crystal	symmetry	system	method	result
NiCuAs	P4/nmm, tetragonal	-	PBEsol+DMFT	largest paramagnetic-state d-shell local moment at long times 0.093 μB; highest instantaneous on-site magnetic moment of the d electrons 0.983 μB; quasiparticle mass renormalisation 1.227
Ti2Ta2N3	I4/mmm	-	PBEsol+DMFT	largest paramagnetic-state d-shell local moment at long times 0.074 μB; highest instantaneous on-site magnetic moment of the d electrons 1.466 μB; quasiparticle mass renormalisation 1.099
Y3RuAl3Si2	P-62m, hexagonal	-	PBEsol+DMFT	largest paramagnetic-state d-shell local moment at long times 0.067 μB; highest instantaneous on-site magnetic moment of the d electrons 1.447 μB; quasiparticle mass renormalisation 1.037
TiSn2O6	P-31m, trigonal	with the lattice vectors of ZrSn2O6	PBEsol+DMFT	largest paramagnetic-state d-shell local moment at long times 0.000 μB; highest instantaneous on-site magnetic moment of the d electrons 1.121 μB